First-principles data

HSE06 hybrid DFT run on AgCr4MnSe8 (F-43m), -2.4% biaxial strain in the (001) plane, other dimensions held finished: calculated E_gap = 0.00 eV
rVV10 run on ReSTe (Cm, monoclinic) finished: calculated E_gap = 0.00 eV
HSE06 hybrid DFT run on CoCu₁₁ (C2/m, monoclinic), (010) plane strained biaxially by +1.5% finished: calculated E_gap = 0.00 eV
DFT-LDA run on BaNiBi₂ (Cmcm, orthorhombic) finished: calculated E_gap = 0.00 eV
HSE06 hybrid DFT run on NbP2 (C2/m), -3% biaxial strain in the (010) plane finished: calculated E_gap = 0.00 eV
r²SCAN+D3(BJ) run on CO2 (Pa-3) finished: calculated E_gap = 7.49 eV
HSE06 hybrid DFT run on beta-dialuminium titanium pentaoxide (Cmcm, orthorhombic), (001) plane strained biaxially by +1.2% finished: calculated E_gap = 4.65 eV
LAK run on PbFBr (Cmcm, orthorhombic), relaxed from P21/m finished: calculated E_gap = 3.54 eV
GW (G0W0 from r²SCAN) run on Na₂CdGeSe₃Te (Cm, monoclinic) finished: calculated E_gap = 1.93 eV
WC run on CsLiFeS₂ (Cmme, orthorhombic), UUD spin structure finished: calculated E_gap = 0.00 eV
HSE06 hybrid DFT run on Ni₄Cu₃ (I4/mmm, tetragonal), (001) plane strained biaxially by -0.75% finished: calculated E_gap = 0.00 eV
DSH run on SnHgZn2S4 (I-42m) finished: calculated E_gap = 2.01 eV
OFR2 run on Fe₃CoSi₄ (R3, rhombohedral), (0001) plane strained biaxially by +3.6% finished: calculated E_gap = 0.00 eV
HISS+SOC run on HgS (P3m1) finished: calculated E_gap = 0.80 eV [expt.: HgS (α (trigonal)): band gap 2.0 eV]
HSE06 hybrid DFT run on Ba₄Sn₂Bi₅ (P2/m, monoclinic) finished: calculated E_gap = 0.00 eV
DFT-LDA run on C₁₀H₆Se₂ (P-1, triclinic) finished: calculated E_gap = 2.29 eV
r2SCAN meta-GGA run on Ti2Pt3 (Cmcm), +1.6% uniaxial strain along [001] finished: calculated E_gap = 0.00 eV
DD-r²SCANH run on WAlO₄ (C2/m, monoclinic) finished: calculated E_gap = 2.72 eV
HSEsol run on BaPd₂Sb₂ (I4/mmm, tetragonal), +3.6% strain along the [100] axis, no transverse cell relaxation finished: calculated E_gap = 0.00 eV
HSE06 hybrid DFT run on MnFeCo3PtNi2 (P2/m), +2.4% biaxial strain in the (001) plane finished: calculated E_gap = 0.00 eV
HSE06 hybrid DFT run on MoNiAg₂Al₆ (Amm2, orthorhombic), at p = 9 GPa finished: calculated E_gap = 0.00 eV
HSE06 hybrid DFT run on Sr₂Cu₂ZrSe₅ (C2/m, monoclinic), +3% strain along the [010] axis, no transverse cell relaxation finished: calculated E_gap = 0.80 eV
HSE06 hybrid DFT run on MgCu₂SiSSe₃ (Cm, monoclinic), (001) plane strained biaxially by +1.6% finished: calculated E_gap = 2.15 eV
vdW-DF2 run on Mg₂SnSiN₄ (I-42m, tetragonal) finished: calculated E_gap = 1.54 eV
HSE06 hybrid DFT run on LaPtAsO (P4/nmm, tetragonal) finished: calculated E_gap = 0.00 eV
DFT-LDA run on MoTi₅ZrN₇ (R3m, rhombohedral) finished: calculated E_gap = 0.00 eV
B3PW91 run on GaAl₄As₅ (I-4m2, tetragonal), uniaxial strain ∥ [110]: +2% finished: calculated E_gap = 2.40 eV
HSE06 hybrid DFT run on Rb2LiAuH6 (I4/mmm) finished: calculated E_gap = 3.63 eV
HSE06 hybrid DFT run on Y₆NbSe₁₂ (R-3, rhombohedral), (0001) plane strained biaxially by -3% finished: calculated E_gap = 0.00 eV
EV93 run on Cs₂LiNF₆ (Fm-3m, cubic), at p = 3 GPa finished: calculated E_gap = 2.96 eV
HSE12s run on Pd5NiGe4 (Pm), +1.5% uniaxial strain along [100], other dimensions held finished: calculated E_gap = 0.00 eV
optB88-vdW run on Au₄Cu₃ (Immm, orthorhombic) finished: calculated E_gap = 0.00 eV